Calculated properties

Compound  Space group  System  Theory  Remark  Result
Cl/ScSi(010) (Sc-terminated surface)  -  axes c < a < b, 1.7 Cl atoms/nm², most stable site  rev-vdW-DF2  -  Cl vib. freq. (fixed host, min. of 3 modes) 75 cm^-1; frequency ν of the second stiffest of the three localized Cl modes with the host held fixed 89 cm^-1; frozen-host frequency of the hardest of the three vibrational modes of the chlorine atom 203 cm^-1
first transition state in the aqueous oxidation of the Si-C bond of Si(OH)2F-CH2SiH3 (a cluster model of SiC or SiCO) by HO2⁻  -  3 further explicit waters, etchant at 1 mol/L, multistep oxidation; at this point: Si-O forms  B3LYP-D4/C-PCM  -  interatomic distance r(Si-C) for the bond to the departing group 1.858 Å; unsigned wavenumber of the imaginary mode 96 cm^-1; internuclear distance of the nascent Si–O bond 2.416 Å; entering group–reaction centre–leaving group angle 82 degrees
α-cristobalite SiO2(101) with 4.9 single silanols per nm²  -  reaction O-H* + Ni(dmamp)2 → O-Ni(dmamp)* + Hdmamp (first ligand exchange; dmamp = 1-dimethylamino-2-methyl-2-propoxo), 1.63 nm² cell  HSE06-D3(BJ)//r²SCAN+rVV10  r2SCAN+rVV10 missed its lab check on barriers; a higher saddle may lie on the way; a lower path may exist; a spin crossing wasn't calculated  activation energy with respect to the adsorbed reactant 0.24 eV; saddle-point energy relative to the separated reactants -1.63 eV; ΔE‡_rev (adsorbed products) 0.14 eV; overall activation energy, largest rise from any state to a later one, with desorption included 1.18 eV
cadmium telluride  F$\bar{4}$3m, no. 216  pure shear stress on the (111) plane in the [$\bar{1}$$\bar{1}$2] direction  r2SCAN meta-GGA  past the first instability in r2SCAN  stored elastic energy under 28% shear deformation 112.3 meV/atom; stored elastic energy under 31.5% shear deformation 143.3 meV/atom; stored elastic energy under 35% shear deformation 176.4 meV/atom; stored elastic energy under 38.5% shear deformation 210.9 meV/atom; stored elastic energy under 40.2% shear deformation 228.1 meV/atom; stored elastic energy under 42% shear deformation 243.9 meV/atom
formation of CH$_3$Si(CH$_3$)$_2$GeH$_2$Cl from SiCl(CH$_3$)$_3$ and GeH$_2$ via gas-phase insertion  -  -  r²SCAN-D4//ωB97X-D3(BJ)  the same calculation in ωB97M-V missed its lab check on activation energies  ΔH‡(298 K) relative to separated reactants on the singlet surface -3.2 kJ/mol
polar orthorhombic (Pca21) Hf0.5Zr0.5O2 with Ce on 12.5% of the cation sites  -  (001) film at -2% biaxial strain, one quasi-random Hf14Zr14Ce4O64 cell, uniform polarization reversal with oxygen crossing the cation planes, through Pbcm  HSE06 on r²SCAN+rVV10 geometries  -  theoretical energy band gap (at the transition state) 3.89 eV
amorphous Ga2O3  -  O atom (bonded to 3 Ga; 2.91 Å from the defect) at an O vacancy holding one H (charge -1; as H on metal; the missing O was bonded to 3 Ga; nearest metals Ga at 1.4 Å, Ga at 1.5 Å, Ga at 2.6 Å, Ga at 2.8 Å and Ga at 3.4 Å)  r2SCAN meta-GGA  such values missed their lab check; a learned potential made the glass; the structure isn't a minimum in HSE06; metals trap two of the electrons  ¹⁷O quadrupole coupling constant (C_Q) 5.78 MHz; electric-field-gradient (EFG) asymmetry η 0.38
gas-phase dissociative ionization e⁻ + Fe(CO)3(NCMe) → Fe(CO)2(NCMe)⁺ (rearranged) + CO + 2 e⁻  -  NCMe: acetonitrile  ωB97M-V//ωB97X-D3(BJ)  not checked against measurements; far from the other functionals  thermochemical threshold at 0 K 6.75 eV
reaction Al(dmap)I2* → AlI2* + dmap* on Al/Cu-terminated θ-CuAl2(101)  -  dmap: 1-dimethylamino-2-propoxide  harmonic transition-state theory on RPBE//rev-vdW-DF2  an earlier saddle may be higher; the reactant is unbound in this method, so this means little  log10 k$_f$(200 °C) in s⁻¹ 6.2; log10 k$_f$(300 °C) in s⁻¹ 7.5; log10 k$_f$(400 °C) in s⁻¹ 8.4
amorphous In-Ga oxide (In:Ga = 1:2)  -  O atom (neighbours Ga at 1.88 Å (which has 4 O), Ga at 1.90 Å (4 O), Ga at 1.91 Å (4 O); 2.08 Å from the defect) at an O vacancy (charge +2; the missing O was bonded to 3 Ga; nearest metals Ga at 2.0 Å, Ga at 2.1 Å, Ga at 2.2 Å, In at 3.2 Å and Ga at 3.7 Å), 1 eV broadening, energy scale calibrated to ZnO's measured peak  r²SCAN with half a core hole  not checked against measurements; a learned potential made the glass; includes a lasting rearrangement of the glass  peak absorption cross section at the oxygen K edge (1st peak out of 3) 1.05 Mb; oxygen K-edge photoabsorption cross section at peak 2 of 3 1.33 Mb; O K-edge NEXAFS cross section at the 3rd of 3 maxima 0.52 Mb
Ba-substituted polar orthorhombic Hf$_{0.5}$Zr$_{0.5}$O$_2$ with Ba on 3.12% of cation sites and 1.56% of the O sites vacant to compensate it  -  film orientation (111), biaxial strain -2%, one Zr$_{16}$Hf$_{15}$BaO$_{63}$ SQS, switching path: uniform, polar ↔ spacer layer swap  r²SCAN+rVV10  -  average anion displacement relative to the cations 0.549 Å; effective charge of an anion over its travel -1.96 e
amorphous oxide with a metal composition of In:Ga:Zn = 2:3:1  -  In atom (bonded to 5 O; 3.95 Å from the defect) at an O vacancy (charge 0; the missing O was bonded to 1 In and 2 Ga; nearest metals Ga at 1.7 Å, Ga at 1.8 Å, In at 2.6 Å, In at 3.2 Å and Zn at 3.5 Å)  HSE06 on r²SCAN geometries  such values missed their lab check, which had only other elements; a learned potential made the glass  QCC C_Q for In-115 -261 MHz
barium titanate  P4mm, no. 99  tetragonal perovskite phase, [101] shear on (010), remaining stresses relaxed to zero  r2SCAN meta-GGA  in r2SCAN the structure is unstable, or nearly so, even before it's strained; the structure may change to another form before the highest stress  stored elastic energy under 15.8% shear deformation 77.8 meV/atom; stored elastic energy under 17.5% shear deformation 92.1 meV/atom; stored elastic energy under 19.2% shear deformation 106.3 meV/atom; stored elastic energy under 21% shear deformation 120.3 meV/atom; stored elastic energy under 24.5% shear deformation 147.9 meV/atom; stored elastic energy under 28% shear deformation 176.1 meV/atom
interstitial B beneath the Ni-terminated (100) surface of δ-Ni$_2$Si  -  axes b < a < c, 1.9 B atoms/nm², most stable site 2.15 to 4.3 Å deep  RPBE on rescaled rev-vdW-DF2 geometries  the same calculation in rev-vdW-DF2 missed its lab check on pure metals; the clean slab may be magnetic; a host atom moved far off its site; metastable, as a structure with a displaced host atom lies lower  energy of absorption per B atom from BH$_3$ gas with release of 3/2 H$_2$ gas (negative if exothermic) 0.87 eV
sapphire (alumina)  -  pair made of Ca at the Al position and Hf at the Al position, charge +1, spin 1/2, about C1 symmetry, nucleus: Al with 6 O at 1.79 to 2.18 Å, 2.18 Å from the atom with the most spin  PBEsol on HSE06 geometries  the isotropic part lacks core polarization  isotropic hyperfine parameter a for ²⁷Al -14.0 MHz; ²⁷Al anisotropic hyperfine constant b (A∥ = a + 2b) 0.06 MHz
CdF$_2$(111)  -  ligand transfer F* + TiCl4 → Cl* + TiFCl3, which hands Cl to a top Cd atom (originally bonded to 7 F), in-plane supercell area: 1.50 nm2  HSE06-D3(BJ)//r²SCAN+rVV10  r2SCAN+rVV10 missed its lab check on barriers; a higher saddle may lie on the way; a more strongly bound state lies off this path  overall energy barrier, desorption included (largest energy rise from any state to any later state) 1.21 eV